Calculated properties

At the r2SCAN+rVV10 level, the reaction O-SiH(NMe2)2* + H2O → O-SiH(NMe2)(OH)* + HNMe2 (co-reactant's ligand exchange; following O-H* + SiH(NMe2)3 → O-SiH(NMe2)2* + HNMe2; the grafted Si is bonded to one O of the surface) on amorphous InGaZnO4 with 6.9 OH per nm² (1.16 nm² cell) (remark: this method missed its lab check on barriers; a higher saddle may lie on the way; one patch of a glass that a learned potential made) shows an energy barrier relative to the adsorbed reactants of 0.82 eV, a barrier height measured from the separated reactants of 0.02 eV, a reverse barrier from the adsorbed products of 1.52 eV and a maximum rise in energy from any state to a later one on the full reaction and desorption profile of 1.12 eV.

According to rev-vdW-DF2//r2SCAN+rVV10, the ligand transfer O* + SF4 → O-SF3* + F*, which hands F to a top La atom (originally bonded to 6 O) on clean hexagonal La₂O₃(0001) surface (simulation cell with a 1.20 nm² cross-section parallel to the surface) (remark: not checked against measurements) has an activation barrier relative to the adsorbed state of 0.01 eV, an ETS − E_separated reactants of -1.28 eV and an activation barrier in the reverse direction of 0.33 eV.

At the TASK on r2SCAN+rVV10 geometries level, 2H-WSe₂:Br (P63/mmc, [Br] = 6.7×10²⁰ cm⁻³, 2.08% of Se sites) (bulk layered material, ordered neutral dopants, lattice constants fixed at pristine r2SCAN+rVV10 values, SOC neglected) (remark: not checked against measurements) shows a Fermi level position above the conduction band edge of the undoped host in the rigid-band approximation (RBA) at the same electron count of 0.131 eV and a rigid-band DOS at EF of the host at the same n-type carrier concentration of 1.1e+22 per eV per cm³.

According to HSE06 hybrid DFT, the nitrogen-tin pair (N_{O}–Sn_{Hf}) in baddeleyite-type hafnium dioxide (charge +2, spin 1/2, on the O site with 3 Hf at a mean 2.08 Å, about C1 symmetry, nucleus: O with 3 Hf at 2.05 to 2.11 Å, 2.71 Å from the atom with the most spin) has an oxygen-17 hyperfine interaction tensor eigenvalue closest to zero of -3.92 MHz, an intermediate-magnitude principal value of the ¹⁷O hyperfine tensor of -3.99 MHz, a ¹⁷O principal hyperfine coupling constant (largest in magnitude) of -18.2 MHz and an A_iso^core(¹⁷O) of 3.72 MHz.

At the r2SCAN on HSE06 geometries level, the lanthanum-vacancy pair (La_{Zr}–v_{O}) in zircon-type ZrSiO₄ (charge +2, spin 1/2, about C1 symmetry, nucleus: Si with 4 O at 1.61 to 1.65 Å, 2.89 Å from the atom with the most spin) (remark: the defect's images may have set the spin's place; the isotropic part lacks core polarization) shows an A_iso(²⁹Si) of 12.7 MHz and a ²⁹Si anisotropic HFCC A_aniso (A∥ = A_iso + 2A_aniso) of -0.49 MHz.

According to a mean-field microkinetic model on r2SCAN+rVV10//rev-vdW-DF2 (worse than guessing on published processes), thermal ALD of NiSi on Ni/Si-terminated NiSi(111) from Ni(EtCp)2, then Si3H8 (doses: 10 Pa for 2 s then 100 Pa for 10 s, with 5 s purges) (remark: this model missed its lab check; growth from the precursor alone may be false; the model has no sink for the precursor's carbon, so any that stays limits growth; no growth of NiSi, with solid SiC favoured; that may be false, as this functional puts deposition too far uphill) has a net growth per cycle (GPC) of Ni at 400 °C of 0.00 atoms/nm² and a net growth per cycle (GPC) of Si at 400 °C of 0.00 atoms/nm².

According to ωB97M-V//r2SCAN+rVV10 with a CCSD(T) cluster correction, the etch step (*N)2(*NH)Si(NH2) + HI(g) → (*N)2(*NH)SiI + NH3(g) (HI replacing NH2) on β-Si₃N₄(0001) passivated by 6.0 NH₂ and 6.0 NH per nm² (simulation cell with a 1.50 nm² cross-section parallel to the surface) (remark: not checked against measurements; a proton is already shared or passed in the adsorbed state) has a reactant adsorption energy before reaction (negative means binding) of -1.07 eV.

According to DD-PBE0 on HSE06 geometries, gallium-site palladium (Pd_{Ga}) in hexagonal gallium(III) nitride (charge -1, spin 1, about Cs symmetry, nucleus: Ga with 4 N at 1.95 to 1.96 Å, 5.13 Å from the atom with the most spin) has a ⁶⁹Ga quadrupolar coupling constant CQ of 0.44 MHz and a net unpaired spin inside the atomic Voronoi polyhedron of 0.003 electrons.

At the optB86b-vdW on r2SCAN geometries level, niobium diffusion by exchange with a vacancy in dinickel silicide (Ni₂Si) [Pnma, orthorhombic] (Ni sublattice, paired with V_Ni, lattice parameters b < a < c) (remark: the same calculation in r2SCAN missed its lab check) shows a Q at fixed vacancy concentration of 1.51 eV.

According to HSE06 on r2SCAN geometries, an O atom (bonded to 2 Ga and 1 Zn; 3.97 Å from the defect) at an O vacancy holding one H (charge +1; as H on metal; the missing O was bonded to 1 Ga and 3 Zn; nearest metals Zn at 1.8 Å, Zn at 2.0 Å, Zn at 2.3 Å, Ga at 2.9 Å and Zn at 3.4 Å) in amorphous mixed oxide of indium, gallium and zinc in the atomic proportions 2:1:3 (remark: such values missed their lab check; a learned potential made the glass) has a C_Q(¹⁷O) of 5.06 MHz.

At the rev-vdW-DF2 level, the fragmentation CCHCHCHCC(a) → CHCHCHC(a) + C2(a) on (210)-oriented TiSi with silicon termination (axis convention b < c < a) (remark: this method missed its lab check; a much lower path may exist) shows an activation energy from the adsorbed reactant of 1.58 eV.

According to r2SCAN meta-GGA, the oxygen-silicon pair (O_{P}–Si_{In}) in zinc-blende indium(III) phosphide [F4̄3m, cubic] (q = +2, point group Cs) (remark: the defect has a further local mode, which wasn't calculated) has a Si–O bond length at the defect (64-site supercell, single k-point) of 1.624 Å and a total spin magnetic moment of 0 μB.

According to HSE06 hybrid DFT, interstitial oxygen near the interface between amorphous HfO₂ and the underlying amorphous Al₂O₃ (a-Al₂O₃, distance to interface 1 = 1.9 Å, q = +2: bonds to 1 Al + 2 Hf, q = -2: bonds to 2 Al + 1 Hf) (remark: one site in one model; the defect moves or rebonds away from this site; its depth differs with its charge) has a total spin magnetization in charge state -1 of 1 μB, a nearest-neighbour distance of the O atom (O–Al), q = -1 of 1.770 Å, an intrinsic atomic orbital charge, O atom, q = -1 of -0.83 e and a highest Hirshfeld atomic spin density, on O, q = -1 of 0.70 μB.

According to r2SCAN+rVV10//rev-vdW-DF2, the surface reaction CH₃OH* → CH₃O* + H* over Ru(101̄5) at a chd coverage of 1.2 per nm² (1.69 nm² cell, chd: 1,3-cyclohexadiene) (remark: the same calculation in rev-vdW-DF2 missed its lab check on clean surfaces' barriers; any barrier to entering the layer is left out) has an ETS relative to the gas-phase reactant of -0.36 eV.

At the PBEsol on HSE06 geometries level, the copper-sulfur pair (Cu_{Zn}–S_{O}) in B4 zinc(II) oxide (charge +2, spin 1/2, about C1 symmetry, nucleus: Cu with 2 O at 1.82 Å, 1 S at 2.18 Å and 2 Zn at 2.59 to 2.72 Å, part of the defect and with the most spin) (remark: transition-metal guests' couplings missed their lab check; the orbital term is left out, and may be large) shows a dipolar ⁶³Cu hyperfine coupling A_dip (A∥ = A_iso + 2A_dip) of -136 MHz.

According to r2SCAN meta-GGA, copper substituting for gallium near the interface of amorphous SiO₂ on amorphous InGaZnO₄ (2.8 Å from interface 1 on the amorphous InGaZnO₄ side) (remark: one site in one model; the glass itself may hold the carrier; includes a wider rearrangement of the stack; involves a charge at which the stack's own anions bond to each other) has a thermodynamic charge-state transition energy (+1/-1) measured from the valence band top of amorphous InGaZnO₄ of 0.31 eV.